| compound | symmetry | system | theory | result | measured |
|---|---|---|---|---|---|
| In2AlGaS4 | Cm | - | DFT-PBEsol | lowest optical phonon at the zone centre (negative if imaginary) 14.03 cm⁻¹; mean electronic relative permittivity 9.538; long-wavelength refractive index (mean over directions) 3.088 | - |
| rhombohedral NaGdSe₂ | R3̄m | - | PBEsol0 | lowest optical phonon at the zone centre (negative if imaginary) 111.1 cm⁻¹ | - |
| tetragonal V₃Al | P4/mmm | - | DFT-PBEsol | lowest optical phonon at the zone centre (negative if imaginary) 183.1 cm⁻¹ | - |
| chalcopyrite copper indium diselenide | - | at p = 4 GPa | DFT-PBEsol | lowest optical phonon at the zone centre (negative if imaginary) 47.15 cm⁻¹; mean lattice thermal conductivity at 300 K 6.460 W/(m K); lattice thermal conductivity across the c axis at 300 K 6.520 W/(m K); lattice thermal conductivity along the c axis at 300 K 6.340 W/(m K); mean lattice thermal conductivity at 300 K with a single isotope of each element 6.536 W/(m K) | CuInSe2 (chalcopyrite, I-42d) at ambient pressure: thermal conductivity 0.086 W/(cm K), thermal conductivity 3.7 W/(m K) (300 K) |
| tetragonal Sr₂NbSnO₆ | I4/m | - | DFT-r2SCAN | lowest optical phonon at the zone centre (negative if imaginary) -99.40 cm⁻¹ | - |
| ScInN2 | Pmn21 | - | PET-OMAD-S (machine-learned potential) | lowest optical phonon at the zone centre (negative if imaginary) 94.62 cm⁻¹; mean lattice thermal conductivity at 300 K 34.54 W/(m K); mean lattice thermal conductivity at 300 K with a single isotope of each element 34.66 W/(m K) | - |
| tetragonal PtCuAl₆ | P4/mmm | - | PET-MAD-S 1.6 (machine-learned potential) | lowest optical phonon at the zone centre (negative if imaginary) 84.68 cm⁻¹ | - |
| orthorhombic Hf₃GeC | Cmcm | - | DFT-r2SCAN | lowest optical phonon at the zone centre (negative if imaginary) 93.70 cm⁻¹ | - |
| orthorhombic Ag₂ZnSnS₂Se₂ | Fmm2 | - | DFT-r2SCAN | lowest optical phonon at the zone centre (negative if imaginary) 35.44 cm⁻¹ | - |
| tetragonal HfNbCN | I4₁md | - | PET-MAD-S 1.6 (machine-learned potential) | lowest optical phonon at the zone centre (negative if imaginary) 137.1 cm⁻¹ | - |
| Bi2S2BrI | Pmm2 | - | r2SCAN+D4 | lowest optical phonon at the zone centre (negative if imaginary) -26.18 cm⁻¹; mean electronic relative permittivity 8.562; long-wavelength refractive index (mean over directions) 2.926 | - |
| MnTiF6 | Fm-3m | +2% uniaxial strain along [111], other dimensions held | DFT-HSE06 | lowest optical phonon at the zone centre (negative if imaginary) 43.96 cm⁻¹ | - |